Calculated properties

ScNbSi2 in Pmc21 by revPBE (remark: doubtful: it includes the strain energy of another functional's geometry) => ΔHf -0.72 eV per atom
Ti3InN in Pm-3m, No. 221, +1.5% uniaxial strain along [110] by SevenNet-0+D3(BJ) (machine-learned potential) => lowest Γ-point phonon frequency excluding acoustic modes (imaginary reported as negative) 148.1 1/cm
Nb4AlN5 in C2/m, No. 12, -1% biaxial strain in the (100) plane by PBE (remark: doubtful) => strain energy per atom 2.211 meV per atom
TiSnSe4 in I-4m2, No. 119 by PBE0 (remark: doubtful: the step to a band edge, which was taken from another method's bands, may not hold here) => computed smallest direct gap 1.475 eV
HfGeO4 in P-4m2, No. 115 by PBE (remark: doubtful) => orientationally averaged effective hole mass (harmonic average) 1.650 m_0
hexagonal LaCl3 by PBE => lowest Γ-point phonon frequency excluding acoustic modes (imaginary reported as negative) 76.45 1/cm, ε∞ (isotropic average) 3.738, directionally averaged long-wavelength refractive index 1.933, linear birefringence (e-ray index minus o-ray index) 0.093 [measured: electronic permittivity = 3.71 (hexagonal, single crystal, in the basal plane, IR reststrahlen reflection fit), refractive index = 1.9 (hexagonal)]
GeSiC2 in P-6m2, +1.5% biaxial strain in the (0001) plane by MACE-MPA-0+D3(BJ) (machine-learned potential) => volume 15.7 Å3/atom
ZrCo2 in Fd-3m, No. 227 by PBE => DOS within ~0.2 eV of EF 1.310 states/eV per atom
AlCu3 in Pmm2, No. 25, on the lattice of NiCu3 by vdW-DF (remark: doubtful) => average vF 8.275 10⁵ m/s
YScAlN3 in P3m1, No. 156 by PET-OMat-S+D3(BJ) (machine-learned potential) => volume 11.2 Å3/atom
HfTi2TaO8 in Imm2, No. 44 by MACE-MPA-0 (machine-learned potential) => lowest Γ-point phonon frequency excluding acoustic modes (imaginary reported as negative) 49.81 1/cm
γ-TiFeH2 in Cmmm, No. 65, started as Cmmm by PBE => unit-cell edge length a 6.132 Å, b-axis lattice constant 7.026 Å, lattice constant c 2.775 Å, density 5.873 g/cm³, average nearest-neighbor distance 1.845 Å, minimum Fe–neighbor distance d_min 1.778 Å [measured: TiFeH2 (phase not stated): density = 5.47 g/cm³]